{"compound": "amorphous Al2O3 with 7.2 OH per nm²", "system": "intact adsorbed MoOCl4, coverage 0.90 per nm²", "method": "r2SCAN on r2SCAN+rVV10 geometries", "remark": "one small patch, and a learned potential made the glass; the surface is metastable, as it has a lower form", "E_vac(with adsorbate) − E_vac(without adsorbate) [eV]": 0.71}
{"compound": "InGaZnO4 (amorphous)", "system": "In atom (bonded to 5 O; 3.49 Å from the defect) at interstitial H (charge -1; as H on metal; nearest metals Zn at 1.7 Å, Zn at 1.7 Å, Ga at 2.8 Å, Zn at 3.4 Å and Ga at 3.5 Å)", "method": "HSE06 on r2SCAN geometries", "remark": "such values missed their lab check, which had only other elements; a learned potential made the glass; usually not the lowest form at this charge; includes a lasting rearrangement of the glass", "¹¹⁵In quadrupolar coupling constant C_Q [MHz]": 282}
{"compound": "amorphous Ga-Zn oxide (Ga:Zn = 5:1)", "system": "Ga atom (bonded to 5 O at 1.87 to 2.09 Å), defect-free, quenched sample 1", "method": "r2SCAN with semicore states", "remark": "such values missed their lab check; a learned potential made the glass", "C_Q(⁷¹Ga) [MHz]": -26.8}
{"compound": "C2H4(ads) on TiN(100) with N/Ti termination", "method": "RPBE//rev-vdW-DF2", "remark": "the same calculation in rev-vdW-DF2 missed its lab check", "Ead (negative = bound) [eV]": 0.15, "formation energy relative to CH4(g) and H2(g) [eV]": 2.57}
{"compound": "Cd-for-B substitution in a suspended h-BN monolayer", "method": "r2SCAN+rVV10+SOC", "remark": "the electrons may not be bound; such values missed their lab check", "E(-/2-) - E_VBM [eV]": 5.88, "charge-state transition energy E(-1/-2) on the absolute vacuum scale [eV]": -0.16}
{"compound": "a-HfO2 with an OH site density of 6.7 sites/nm²", "system": "diethyl disulfide adsorbed, 1.19 nm² periodic slab model", "method": "ωB97M-V//r2SCAN+rVV10", "remark": "not checked against measurements; one patch of a glass that a learned potential made", "molecular adsorption energy, E(surface + molecule) − E(surface) − E(molecule) [eV]": -1.33}
{"compound": "amorphous In2O3", "system": "In atom (bonded to 5 O; 3.71 Å from the defect) at an O vacancy (charge +2; the missing O was bonded to 3 In; nearest metals In at 2.5 Å, In at 2.7 Å, In at 2.8 Å, In at 2.9 Å and In at 3.6 Å)", "method": "r²SCAN", "remark": "such values missed their lab check, which had only other elements; a learned potential made the glass", "¹¹⁵In quadrupolar coupling constant C_Q [MHz]": 226, "quadrupolar asymmetry": 0.35}
{"compound": "N_O in amorphous In-Ga oxide (In:Ga = 1:1)", "system": "O site originally coordinated by three In atoms at 2.05, 2.06 and 2.09 Å", "method": "r²SCAN", "remark": "a learned potential made the glass; not checked against measurements, and a related check on crystals missed; the RPA puts such levels lower in energy; one site in one model", "E_CBM - E(+/-) [eV]": 0.16}
{"compound": "OH-functionalized amorphous SiO2 at 4.1 OH/nm²", "system": "etch step (*O)3SiF + NH3(g) → (*O)2SiF(NH2) + *OH (NH3 breaking the Si-O back bond), Si site with initial bond lengths Si-F 1.58 Å and Si-O 1.60, 1.61, 1.63 Å, breaking the 1.61 Å bond, 1.45 nm² cell", "method": "HSE06-D3(BJ)//r2SCAN+rVV10 with a CCSD(T) cluster correction", "remark": "not checked against measurements; one patch of a glass that a learned potential made; one site of one small amorphous model; the reference surface relaxed to a lower form; the surface is metastable, as it has a lower form", "adsorption energy of the pre-reaction complex (negative if exothermic) [eV]": -0.65, "product energy minus the sum of the isolated reactant energies [eV]": -0.62}
{"compound": "free-standing HfO2 slab (parent phase: tetragonal P42/nmc, orientation: (101), cation layers: 6)", "system": "3.6 × 3.6 × 5.2 Å cell setting, bare surfaces, 2 Hf replaced by Y in the topmost cation layer and 1 O removed from the slab per 45 Å² cell", "method": "r2SCAN+rVV10", "remark": "not checked against measurements; the doped film is only metastable", "solution energy E_sol with respect to C-type Y2O3 and monoclinic HfO2 [eV per Y]": -0.895, "E_vac offset change vs. undoped film (dopant-side face − far face) [eV]": -0.11}
{"compound": "one Cl atom replacing one O atom in amorphous In-Ga-Zn oxide (In:Ga:Zn atomic ratio 1:3:6)", "system": "nearest neighbors of the original O atom: Ga (1.85 Å), Zn (1.96 Å), Zn (2.05 Å), In (2.63 Å), EF = EC, vs. ½Cl2 and ½O2", "method": "HISS", "remark": "a learned potential made the glass; not checked against measurements; one site in one model", "E_f (q = +1) [eV]": 2.27, "E_f (q = -1) [eV]": 3.17}
{"compound": "SiH2N(CH3)2/C49-TiSi2(021) (Si-terminated, a < c < b)", "method": "RPBE//rev-vdW-DF2", "remark": "the same calculation in rev-vdW-DF2 missed its lab check", "formation energy relative to CH4(g), NH3(g), SiH4(g) and H2(g) [eV]": 2.07}